Calculated properties

compound	symmetry	method	remark	result
Ni11Mn3O16	C2/m	r²SCAN+U	-	maximum local magnetic moment 4.17 μB; magnetization 0.12 T; energy by which FM order is favored over the best competing order -90 meV per magnetic atom
Ba8ScHf3Ta4O24	P4/mmm	r2SCAN	the magnetic order is undecided	maximum local magnetic moment 0.08 μB; magnetization 0.02 T; magnitude of the spin polarization at the Fermi level 9 %; energy by which FM order is favored over the best competing order 2 meV per magnetic atom
potassium nickel phosphate	Pna2_1	r²SCAN+U	-	maximum local magnetic moment 1.69 μB; magnetization 0.00 T; energy by which FM order is favored over the best competing order -6 meV per magnetic atom
RbMo5O8	C2/m	r²SCAN+U	-	maximum local magnetic moment 1.74 μB; magnetization 0.00 T
NaYMnWO6	P-1	r2SCAN	-	maximum local magnetic moment 4.09 μB; magnetization 0.00 T; energy by which FM order is favored over the best competing order -22 meV per magnetic atom
CaPaSb2	I41/amd	r2SCAN	-	maximum local magnetic moment 1.00 μB; magnetization 0.09 T; magnitude of the spin polarization at the Fermi level 95 %; energy by which FM order is favored over the best competing order 46.8 meV per magnetic atom
GeNb4Se8	R3m	r²SCAN+rVV10	the magnetic order is undecided	maximum local magnetic moment 0.14 μB; magnetization 0.00 T; magnitude of the spin polarization at the Fermi level 35 %; energy by which FM order is favored over the best competing order 2 meV per magnetic atom
TiV2N3	P-3m1	r2SCAN	-	maximum local magnetic moment 1.27 μB; magnetization 0.00 T; magnitude of the spin polarization at the Fermi level 0.00 %; energy by which FM order is favored over the best competing order -160 meV per magnetic atom